Computed values

At the r²SCAN level, a neutral Li interstitial defect (Li(i)) in SrCoO2Br (Cmcm, #63) (cell size N_atoms = 30) shows a largest shift of a host atom of 0.295 Å.
At the r²SCAN-L level, a neutral Pt interstitial in Pt2B (Fddd) (24-atom cell, B-rich) (remark: doubtful: it includes the strain energy of another functional's geometry) shows a formation energy of 3.2 eV.
According to r²SCAN, the PtPd3Te8(10-10) surface (P-3m1, #164) (t_film = 3.5 Å) has a mean distance to the nearest neighbour of 2.645 Å, a distance between the film's outermost nuclei of 1.672 Å and a shortest distance between two atoms of 2.641 Å.
At the GGA-PBEsol level, a Sn substitutional on Sb (Sn(Sb)) in K4Cu2SbBi (Amm2, #38) (1/4 substitution) shows a calculated widest gap near the Fermi level of 0.277 eV and a calculated gap between filled and empty levels of 0.000 eV.